Simulation summary

Task: estimate the DFT-r2SCAN result for AuCu14Ge in Amm2.
Answer: EFG tensor eigenvalue Vzz for Ge -2.30 ×10²¹ V/m², quadrupole asymmetry parameter for germanium 0.62, Ge quadrupolar coupling constant CQ (absolute value) 10.9 MHz and highest zero-field quadrupole resonance frequency of the Ge nuclei 1.76 MHz

Task: estimate the r2SCAN+U result for LiV2P3O12 in P21/c.
Answer: b-axis hole mass mh,b 24 mₑ and effective mass of holes at an angle of 13° to [10−1] 27 mₑ

Task: estimate the DFT-r2SCAN result for NiMnLiGe in F-43m.
Answer: average volume per atom 12.3 Å³ per atom

Q: What does DFT-HSE06 give for FeY7Br12 in P-1?
A: The calculated energy gap is 0.43 eV.

Task: estimate the DFT-r2SCAN result for AgSr in Pnma.
Answer: Ag–Ag nearest-neighbor distance 2.88 Å and shortest Sr–Ag bond length 3.33 Å

Task: estimate the DFT-HSE06 result for ScAgRbBr5 in C2/c.
Answer: calculated direct band gap 3.50 eV and bandgap calculated with spin–orbit coupling (SOC) 3.46 eV

Task: estimate the DFT-r2SCAN result for ScLiTeS4 in Imma.
Answer: average volume per atom 22.4 Å³ per atom

Q: What does r2SCAN+rVV10 give for AuLa3O in Pnma?
A: The Fermi-level density of states g(EF) in the presence of SOC is 0.59 per eV per atom.

Q: What does DFT-r2SCAN give for ULiNa2Se4 in Fmmm?
A: The absolute local spin moment on U including SOC is 1.21 μB.

Task: estimate the DFT-r2SCAN result for RbLiCmO3 in Cmcm.
Answer: shortest Li–O bond length 1.91 Å, Cm–O nearest-neighbor distance 2.25 Å and shortest Rb–O bond length 3.01 Å

Task: estimate the r2SCAN+rVV10 result for MnBi4Se7 in Cm.
Answer: Bi 6s PDOS per atom integrated over occupied states 2.0, centre of gravity of the occupied Bi 6s states with respect to the top of the valence band -10.56 eV, Bi 6p PDOS per atom integrated over occupied states 2.3, Mn 3d PDOS per atom integrated over occupied states 5.3, centre of gravity of the occupied Mn 3d states with respect to the top of the valence band -2.99 eV and Se 4p PDOS per atom integrated over occupied states 4.6

Q: What does r2SCAN+rVV10 give for C18H18BNO in P-1?
A: The O quadrupolar coupling constant CQ (absolute value) is 10.4 MHz, the highest zero-field quadrupole resonance frequency of the O nuclei is 2.95 MHz, the EFG tensor eigenvalue Vzz for N is -3.04 ×10²¹ V/m², the quadrupole asymmetry parameter for nitrogen is 0.78, the N quadrupolar coupling constant CQ (absolute value) is 1.50 MHz and the highest zero-field quadrupole resonance frequency of the N nuclei is 1.42 MHz.